First-principles data

Mn2NbV, (110) surface slab, about 10 Å thick by DFT-PBEsol => electronic DOS in a window of about ±0.2 eV centered on the Fermi energy 0.917 states/eV per atom
Au2F8Sb (C2/m, #12), two-dimensional structure, 1 layer by DFT (LDA) => electronic DOS in a window of about ±0.2 eV centered on the Fermi energy 0.066 states/eV per atom
Al3CuNi (11-20) (R3m, #160), 8.3 Å film by DFT-PBEsol => electronic DOS in a window of about ±0.2 eV centered on the Fermi energy 0.488 states/eV per atom
Al5Co2NiRu2 (11-20) (R-3m, #166), 6.1 Å film by DFT (r2SCAN) => electronic DOS in a window of about ±0.2 eV centered on the Fermi energy 0.628 states/eV per atom
Al5Co2Rh2Ru (010) (Cm, #8), 4.1 Å film by hybrid DFT (HSE06) => electronic DOS in a window of about ±0.2 eV centered on the Fermi energy 0.322 states/eV per atom, near-E_F spin polarization 14.77 %, highest spin moment of any atom 1.865 μ_B
HfCuSiAs (P4/nmm), (100) surface, 3.6 Å film by DFT (r2SCAN) => electronic DOS in a window of about ±0.2 eV centered on the Fermi energy 0.338 states/eV per atom
CuNi3 (Imm2, #44) by DFT-PBEsol => electronic DOS in a window of about ±0.2 eV centered on the Fermi energy 1.319 states/eV per atom, average Fermi velocity 2.086 10⁵ m/s, near-E_F spin polarization -70.01 %, highest spin moment of any atom 0.530 μ_B
BaPtSiSr (11-20) (R3m, #160), 8.5 Å film by DFT-PBEsol => electronic DOS in a window of about ±0.2 eV centered on the Fermi energy 1.002 states/eV per atom
Ni2PdTi3 (110) (P4/mmm, #123), 7.9 Å film by hybrid DFT (HSE06) => electronic DOS in a window of about ±0.2 eV centered on the Fermi energy 0.701 states/eV per atom
IrLa3Mg3Pd2 (10-10) (P-62m, #189), 19.4 Å film by DFT-PBEsol => electronic DOS in a window of about ±0.2 eV centered on the Fermi energy 0.740 states/eV per atom
MoTaW2 (010) (Immm, #71), 6.7 Å film by DFT (LDA) => electronic DOS in a window of about ±0.2 eV centered on the Fermi energy 0.983 states/eV per atom
La4SrTe5 (100) (I4/mmm, #139), 4.5 Å film by hybrid DFT (HSE06) => electronic DOS in a window of about ±0.2 eV centered on the Fermi energy 0.817 states/eV per atom
CoTa (010) (Cmcm, #63), 8.3 Å film by DFT (r2SCAN) => electronic DOS in a window of about ±0.2 eV centered on the Fermi energy 1.031 states/eV per atom
Hf2Ru6C (Fm-3m) by DFT (r2SCAN) => electronic DOS in a window of about ±0.2 eV centered on the Fermi energy 0.838 states/eV per atom
NZnZr2 (11-20) (R-3m, #166), 4.9 Å film by r2SCAN+SOC => electronic DOS in a window of about ±0.2 eV centered on the Fermi energy 0.556 states/eV per atom
Co3W (100) (Pmmn, #59), 4.0 Å film by hybrid DFT (HSE06) => electronic DOS in a window of about ±0.2 eV centered on the Fermi energy 0.432 states/eV per atom, near-E_F spin polarization 21.51 %, highest spin moment of any atom 1.750 μ_B